DFT results

| Formula | Symmetry | Theory | Remark | Formation energy [eV per atom] |
|---|---|---|---|---|
| Ca4GeTe5 | I4/mmm | optB88-vdW | doubtful: it includes the strain energy of another functional's geometry | -1.45 |
| YCuSTe | R-3m | r2SCAN+D3(BJ) | - | -1.35 |
| ordered HgSn0.5Ge0.5AsP | C2 | DFT (PBEsol) | - | 0.02 |
| Rb2AuAgSe2 | C2/m | WC | - | -0.66 |
| Zr6C3N2 | C2/m | PET-OMAD-S (machine-learned potential) | - | -1.35 |
| palladium diphosphide (PdP2) | C2/c | DFT-LDA | doubtful: it includes the strain energy of another functional's geometry | -0.49 |
| ordered SrTe0.75S0.25 | Pm-3m | DFT (r2SCAN) | - | -2.08 |
| Mg4PdIn | I422 | DFT-LDA | doubtful: it includes the strain energy of another functional's geometry | -0.29 |
| ordered Ba2Si0.5Ge0.5Te4 | Pm | SCAN+rVV10 | - | -1.19 |
| Y2SH4 | R-3m | r2SCAN-L | - | -1.17 |
| TaSnSi2CGe3 | Cm | mBEEF | - | 0.42 |
| TiGe3C4 | R3m | DFT (PBEsol) | - | 0.29 |
| Ca4As2ClI | R-3m | r2SCAN+D3(BJ)-ATM | - | -1.86 |
| Sc2BiAsO6 | R3m | r2SCAN+D3(BJ) | - | -2.55 |
| Co2Al2Ge | P-3m1 | DFT-LDA | - | -0.51 |
| ZrTaSnSe6 | P3m1 | r2SCAN+D3(BJ) | - | -0.94 |